Calculated properties

| crystal | space group | theory | remark | result | expt. |
|---|---|---|---|---|---|
| monoclinic titanium niobium germanide Ti24Nb25Ge23 | Pm, monoclinic | r2SCAN | - | magnetic moment 0.00 μB per atom | - |
| La2Ir3Al9 | Cmcm | r2SCAN | - | formation energy -0.89 eV per atom | - |
| monoclinic strontium beryllium manganese fluoride Sr7BeMn16F48 | Cm, monoclinic | HSE06 | the magnetic order is undecided | largest atomic moment 4.25 μB; magnetisation 0.00 T; lead of parallel spins over the best other order -2 meV per magnetic atom | - |
| h-BN-type ZnO | P63/mmc | r2SCAN | - | formation energy -1.57 eV per atom | ZnO (zincite, P63mc): formation enthalpy -348.3 kJ/mol (298 K) |